## Zr4Ta4ZnAu3 (space group I4mm)
GGA-PBEsol results
minimum optical phonon frequency ω_min at the Γ point (imaginary modes negative): 55.98 cm⁻¹

## Co2AlGe2 (space group P-3m1)
DFT-LDA results
minimum optical phonon frequency ω_min at the Γ point (imaginary modes negative): 155.1 cm⁻¹